Computed values

| Compound | Space group | System | Theory | Calculated E_gap [eV] | experiment |
|---|---|---|---|---|---|
| Nb₂PtTa₂ | Cm | +2.4% [010] uniaxial strain | HISS | 0.0 | - |
| SnSe2 | P21 | - | HISS | 2.3 | SnSe2 (phase not stated): band gap = 1.0 eV (single crystal, indirect) |